Computed values

diamond cubic Si in Fd-3m, N interstitial complexed with a C interstitial, Cs-symmetric defect, net charge 0; PBEsol at r²SCAN's lattice; mean N–Si distance over 3 neighbors of the defect N atom in a 64-site cell with one k-point 1.751 Å; mean C–Si distance over 3 neighbors of the defect C atom in a 64-site cell with one k-point 1.811 Å
Sc-doped polar orthorhombic (Pca2_1) Hf0.5Zr0.5O2 with Sc on 6.25% of cation sites, compensating vacancies on 1.56% and uncompensated vacancies on 1.56% of the O sites, zero pressure, single Hf15Zr15Sc2O62 SQS realization, uniform (no nucleation or domain walls) switching via Pbcm with through-plane O displacement past the cations; r²SCAN+rVV10; average relative displacement of anions and cations on polarization reversal 0.710 Å; path-averaged Z* per anion -2.02 e
(0001)-oriented GaN with OH (θ = 0.75) and H2O (θ = 0.25) on separate top Ga atoms, after Cl-for-OH substitution at an areal density of 2.9 × 10¹⁴ cm⁻², lateral cell area of 1.05 nm²; r²SCAN+rVV10 (remark: from a provisional projection; the polar slab has an unscreened field; the starting surface has a lower form); bond-averaged Cl-Ga ICOHP for added Cl atoms with Ga coordination number 1 -6.40 eV; mean Cl-Ga bond order (ICOBI) for added Cl bonded to 1 Ga 0.79
(2×1) phase of Cl-covered Si(001), reaction GeH4(g) + Cl* → H* + GeH3Cl(g) (exchange with a surface group; the two bonds swap partners) at a surface Ge atom next to Si, 2.36 nm² slab cell; RPBE//r²SCAN+rVV10 (remark: not checked against measurements); adsorption energy before reaction (negative if bound) 0.08 eV; E(separated products) − E(separated reactants) -0.15 eV; reaction energy excluding product desorption (separated reactants to adsorbed products) 0.87 eV; E_des (product) -1.02 eV
gaseous SiCl3(O2CH), name: trichloro(formato)silane; B2GP-PLYP-D3(BJ)//ωB97X-D3(BJ) (remark: not checked against measurements); vertical ionization energy 11.54 eV; adiabatic ionization energy (AIE) 10.70 eV; AEA 0.72 eV; vertical detachment energy (VDE) of the anion 3.10 eV
vacant O site near the interface of SiO2 on Si3N4, d = 0.4 Å from interface 1 into a-SiO2, local coordination 2 × Si; HSE06 hybrid DFT (remark: one site in one model; the carrier is trapped on other atoms nearby; this method missed its lab check); effective correlation energy U_eff at charge state 0 3.68 eV; effective correlation energy U_eff at charge state -1 0.59 eV
4H-SiC in P63mc, Mg on Si's site next to interstitial H, 4H polytype, charge +1, spin 1, on the quasi-cubic site of Si, about Cs symmetry, nucleus: Mg with 4 C at 2.10 to 2.16 Å, part of the defect, 2.13 Å from the atom with the most spin; PBEsol on HSE06 geometries; ²⁵Mg nuclear quadrupole coupling constant -0.40 MHz; spin-up minus spin-down electron count in the atom's Voronoi cell 0.073 electrons
thermal ALD of Rh on Rh(111) from Rh(CH2CHCHCH2)Cp, then HI, then H2, doses: 10 Pa for 2 s then 100 Pa for 10 s then 100 Pa for 10 s, with 5 s purges; a mean-field microkinetic model on rev-vdW-DF2 (worse than guessing on published processes) (remark: this model missed its lab check; the precursor already loosens a ligand as it lands; the model has no sink for the precursor's carbon, so any that stays limits growth; the precursor may go on decomposing, so the real window may end far lower; the film may be impure; by-products leave only because the model's crowding weakens their binding; the window has gaps); bottom of the ALD process temperature window, scan of 50–400 °C 175 °C
P + Lu system (two neutral atoms in free space), Lu → P (at rest), vs. E_lab, classical scattering on the repulsive part of V(r), lowest state found; scalar-relativistic r²SCAN (remark: not checked against measurements); −(1/N)(dE/dx)_n at E = 665 eV 669 eV Å²; −(1/N)(dE/dx)_n at E = 1995 eV 1240 eV Å²; −(1/N)(dE/dx)_n at E = 6649 eV 2140 eV Å²; −(1/N)(dE/dx)_n at E = 19947 eV 3290 eV Å²
gaseous BeF2, name: beryllium difluoride; ωB97X-D3(BJ); ω_harm (mode 1 of 4, numbered by increasing wavenumber) 351 1/cm; ω_harm (mode 2 of 4, numbered by increasing wavenumber) 359 1/cm; ω_harm (mode 3 of 4, numbered by increasing wavenumber) 717 1/cm; ω_harm (mode 4 of 4, numbered by increasing wavenumber) 1555 1/cm
a-InGaZnO (In:Ga:Zn = 1:4:1), Ga atom (neighbours O at 1.85, 1.86, 1.86 and 2.00 Å; nearest metal In at 3.15 Å; 2.04 Å from the defect) at an O vacancy (charge +1; the missing O was bonded to 3 Ga; nearest metals Ga at 1.8 Å, Ga at 2.0 Å, Ga at 2.2 Å, Zn at 2.9 Å and Ga at 2.9 Å); LAK on r²SCAN geometries (remark: not checked against measurements; a learned potential made the glass; it may ionize in a larger cell; the isotropic part lacks core polarization; this form is never the stable one in HSE06); isotropic ⁶⁹Ga hyperfine interaction A_iso 139 MHz; principal hyperfine parameter Aii(⁶⁹Ga), smallest by absolute value 136 MHz; principal ⁶⁹Ga hyperfine coupling constant of intermediate magnitude 136 MHz; ⁶⁹Ga hyperfine principal value (largest in magnitude) 144 MHz
amorphous Ga-Zn mixed oxide with a molar Ga-to-Zn ratio of 1:1, O atom (neighbours Zn at 1.92 Å (which has 4 O), Zn at 1.93 Å (5 O), Zn at 1.99 Å (4 O), Zn at 2.07 Å (4 O); 2.49 Å from the defect) at interstitial H (charge 0; as H on metal; nearest metals Zn at 1.7 Å, Zn at 2.4 Å, Ga at 2.6 Å, Zn at 2.9 Å and Ga at 3.0 Å); r2SCAN meta-GGA (remark: a learned potential made the glass; this form is never the stable one in HSE06); site-projected s spin magnetisation (PAW sphere) 0.005 electrons; p-orbital spin population in the atom's PAW sphere 0.114 electrons
bare Mo(110), tetrakis(dimethylamido)hafnium adsorbed on a full inhibitor layer of bis(dimethylamino)dimethylsilane (bound by SiMe2(NMe2)2 → SiC6H17N2* + ½ H2; 2.0 per nm²), 1.54 nm² cell; transition-state theory on r²SCAN+rVV10 (remark: not checked against measurements; with estimated vibrations); 150 °C rate constant for desorption as the intact molecule, as log10(k/s⁻¹) 12.3
the second transition state in the aqueous cleavage of the Ge-O bond of Ge(OH)3-OGe(OH)3 (a cluster model of GeO2) by acetic acid, 3 further explicit waters, etchant at 1 mol/L, associative path; at this point: H transfer; ωB97M-V/SMD//B3LYP-D4; Ge–O(leaving group) Wiberg bond index 0.49; IAO partial charge of the central Ge 1.73 e; IAO charge q(O) of the leaving atom -0.86 e
reaction H2O + GeH3(GeH3) → GeH4 + GeH3(OH) in aqueous solution, 1 M undissociated species in pure water, implicit solvent only; r²SCAN-D4/SMD//B3LYP-D4 (remark: checked against only a few measurements); reaction free energy at 25 °C 6.5 kJ mol⁻¹
Al3Pd2 in P-3m1, D513 structure, in tension along [0001], other stresses relaxed; RPBE (remark: the same calculation in r2SCAN missed its lab check); ideal strength in tension (first peak of the true stress vs. strain curve) 13.2 GPa
gas-phase reaction TaCl → Ta + Cl; ωB97M-V//PBE0-D3(BJ) in PySCF (remark: spin-orbit coupling is treated only roughly; a ground state's spin is unsure; the program warned about an electronic state); ΔH_diss(298 K) of the bond 395.4 kJ mol⁻¹
monoclinic ZrO2 in P21/c, migration of the Cr interstitial, path: the lowest for long-range travel along one line, charge +3; GGA-PBEsol (remark: a rival form or path lies close; not checked against measurements); pressure derivative of the migration barrier, dE_m/dP 3.6 Å3
Ti + Sn system (two neutral atoms in free space), lowest state found, referenced to the free atoms; scalar-relativistic LDA (remark: not checked against measurements); pair potential V(r) at r = 0.6 Å 1028.7 eV; pair potential V(r) at r = 0.7 Å 591.1 eV; pair potential V(r) at r = 0.8 Å 361.9 eV; pair potential V(r) at r = 0.9 Å 233.0 eV; pair potential V(r) at r = 1 Å 154.7 eV; pair potential V(r) at r = 1.1 Å 103.4 eV
MnCl2(10-14) slab, reaction Mn* + 2 Cl* + 2 NH3(g) → Mn vacancy + MnCl2(NH3)2(g) at a top Mn atom (originally bonded to 5 Cl), lateral cell area of 1.58 nm²; r²SCAN+rVV10 (remark: not checked against measurements); energy of the overall reaction per atom removed 0.78 eV
a-Al2O3, reaction Al-O + NH3 → Al-NH2 + H-O of one molecule with one Al-O bond, one representative bond of length 1.91 Å between the attacked Al (bound to 5 O) and the departing O (bound to 4 Al, at 91°, 92° and 156° to the bond); r²SCAN+rVV10 (remark: a learned potential made the glass); calculated band gap at Γ of the host cell before the molecule is added 4.46 eV
α-In2Se3-type monolayer of In2Se3 in its polar form, the polar form is taken with its fourfold metal below and sixfold above, in an applied vertical field D/ε0, positive upward, atoms held fixed, steps are vacuum above minus below, without the applied field's own drop; DFT-LDA (remark: not checked against measurements); ΔV at D/ε0 = -2 V/nm -2959.0 mV; ΔV at D/ε0 = -1 V/nm -2111.5 mV; ΔV at D/ε0 = -0.4 V/nm -1602.6 mV; ΔV at D/ε0 = 0 V/nm -1263.5 mV; ΔV at D/ε0 = 0.4 V/nm -924.2 mV; ΔV at D/ε0 = 1 V/nm -415.0 mV
reduced-density amorphous InGaZnO4 (ρ = 5.53 g cm⁻³), In atom (bonded to 6 O at 2.05 to 2.46 Å), quenched, defect-free, sample ID 6; LAK on r²SCAN geometries (remark: such values missed their lab check, which had only other elements; a learned potential made the glass); ¹¹⁵In quadrupolar coupling constant C_Q 169 MHz
gas-phase dissociative ionization e⁻ + SnEtCl → SnCl⁺ + C2H5 + 2 e⁻; ωB97M-V//ωB97X-D3(BJ) (remark: not checked against measurements); 0 K thermochemical limit for the reaction 9.31 eV
gas-phase dissociative ionization e⁻ + SiF3(OMe) → SiF3 + OCH3⁺ (rearranged) + 2 e⁻; PBE0-D3(BJ)//ωB97X-D3(BJ) (remark: not checked against measurements); 0 K thermochemical limit for the reaction 12.45 eV
ZrO2 in the monoclinic P21/c phase with cation-site fractions of 3.12% Gd and 3.12% Ga and a compensating O-site vacancy fraction of 1.56%, unstressed, disorder represented by a single Zr30GdGaO63 quasirandom cell; r²SCAN+rVV10 (remark: not checked against measurements); ΔE relative to the polar Pca2_1 phase -26.2 meV per formula unit
AlTi2C in P63/mmc, migration of the H interstitial, ∥ [001], direction of lowest diffusivity, no quantum tunneling; RPBE + harmonic transition-state theory on rescaled r²SCAN geometries and vibrations (remark: not checked against measurements); log₁₀[D(100 °C)/(m² s⁻¹)] -30.7; log₁₀[D(400 °C)/(m² s⁻¹)] -19.2; log₁₀[D(800 °C)/(m² s⁻¹)] -14.0; Arrhenius activation energy Ea of diffusion at 400 °C 1.89 eV; log₁₀[D₀/(m² s⁻¹)] at 400 °C -5.1
CH2CH* dissociation to C2H2* and H* on NiSi(010) with mixed Ni/Si termination (indexed with b < a < c); harmonic transition-state theory on r²SCAN+rVV10//rev-vdW-DF2 (remark: the same calculation in rev-vdW-DF2 missed its lab check on barriers); log₁₀ of the forward rate constant kf (s⁻¹) at 200 °C 5.6; log₁₀ of the forward rate constant kf (s⁻¹) at 300 °C 6.9; log₁₀ of the forward rate constant kf (s⁻¹) at 400 °C 7.8; log₁₀(k_−1/s⁻¹), reverse step, per site with θ = 1 for each reacting adsorbate, T = 300 °C 5.2
H_i in amorphous Ga2O3; DD-PBE0 (remark: a learned potential made the glass; not checked against measurements; leaves out levels buried in the valence band; some of its traps are shallow in r2SCAN, and may ionise in a larger cell); standard deviation over sites of the filled Kohn-Sham defect level (charge -1, as a hydroxyl beside two trapped electrons) 0.55 eV
gaseous Lu(OH), name: hydroxolutetium; ωB97M-V without VV10//ωB97X-D3(BJ); μ_tot 0.16 D
gas-phase reaction Ni(tmeda)Cl2 → Ni(CH3N(CH2)CH2CH2N(CH3)CH3)Cl + HCl, tmeda: tetramethylethylenediamine; r²SCAN+rVV10//PBE0-D3(BJ) (remark: not checked against measurements; a ground state's spin is unsure); molar reaction enthalpy at 298 K 232.8 kJ mol⁻¹
gas-phase dissociation ZnMe(hmds)⁺ → ZnMe + hmds⁺ (rearranged), hmds: bis(trimethylsilyl)amido; ωB97M-V//ωB97X-D3(BJ) (remark: not checked against measurements); energy of dissociation at 0 K 1.71 eV